Computed values

sX-LDA run on AuI (space group C2/m), two-dimensional crystal, layer count 1 finished: VBM depth below vacuum = 6.1 eV
LDA+SOC run on 2H-CdI2 (space group P-3m1), two-dimensional crystal, 3-layer-thick film finished: VBM depth below vacuum = 6.0 eV
DFT (PBEsol) run on PbClI (space group P4/nmm), (100) surface, thickness t = 11.8 Å finished: VBM depth below vacuum = 6.8 eV
rMS-RPBEl run on CuF3, neutral point defect V_Cu in a sheet, supercell of 32 atoms finished: VBM depth below vacuum = 9.6 eV
hybrid DFT (HSE06) run on B-Ta2O5, (001) surface, thickness t = 10.7 Å finished: VBM depth below vacuum = 8.9 eV
DFT (PBEsol) run on Ra2LaOsO6 (space group Fm-3m), (110) surface, 6.1 Å film (remark: not the ground state) finished: VBM depth below vacuum = 2.7 eV
DFT-LDA run on Bi2AsS2 (space group C2/m), (010) surface, thickness t = 6.1 Å finished: VBM depth below vacuum = 5.1 eV
hybrid DFT (HSE06) run on ZnSb2 (space group P21/c), (001) surface, 12.9 Å film finished: VBM depth below vacuum = 5.2 eV
rVV10 run on HgPF6Br (space group P1), two-dimensional crystal, 2-layer-thick film (remark: doubtful) finished: VBM depth below vacuum = 9.9 eV
hybrid DFT (HSE06) run on CsCaMnCl6 (space group C2), (100) surface, thickness t = 13.8 Å finished: VBM depth below vacuum = 7.9 eV
DFT (PBEsol) run on KNa4I5 (space group Immm), (100) surface, 9.2 Å film finished: VBM depth below vacuum = 5.6 eV
rVV10 run on Nb2Sn3S6Se4 (space group Cm), two-dimensional crystal, 2-layer-thick film (remark: doubtful) finished: VBM depth below vacuum = 5.8 eV
HSE12+SOC run on AgAlO2, (100) film, about 11 Å thick, with Cu for the outermost Ag finished: VBM depth below vacuum = 5.8 eV
HSE06+D3(BJ) run on Zr3VSe8 (space group R-3m), sheet, 1 layer finished: VBM depth below vacuum = 5.9 eV
DFT (PBEsol) run on In2AlNAs2 (space group P3m1), (11-20) surface, 5.9 Å film finished: VBM depth below vacuum = 5.0 eV
DFT (r2SCAN) run on Sc2Ga3AlN6 (space group C2/m), (100) surface, 4.5 Å film finished: VBM depth below vacuum = 3.2 eV
BLYP run on LiLa2O3H (space group Immm), (010) surface, thickness t = 9.3 Å finished: VBM depth below vacuum = 3.6 eV
DFT (PBEsol) run on Ag2GeTe3 (space group Cmc21), (010) surface, 3.8 Å film finished: VBM depth below vacuum = 5.0 eV
DFT (r2SCAN) run on KSrBr3 (space group Cmcm), (110) surface, thickness t = 12.6 Å finished: VBM depth below vacuum = 6.7 eV
rVV10 run on SbSeO (space group C2), two-dimensional crystal, 3-layer-thick film finished: VBM depth below vacuum = 5.1 eV
HSE12 run on CaLaPTe (space group R3m), (11-20) surface, 15.1 Å film finished: VBM depth below vacuum = 4.4 eV
r²SCAN+rVV10 run on WAlO4 (space group C2/m), (110) surface, thickness t = 14.5 Å finished: VBM depth below vacuum = 5.6 eV
HISS run on Mg2CdO3 (space group Cc), (010) surface, thickness t = 15.1 Å finished: VBM depth below vacuum = 6.9 eV
DFT (r2SCAN) run on LiLuS2 (space group I41/amd), (101) surface, 9.5 Å film finished: VBM depth below vacuum = 6.1 eV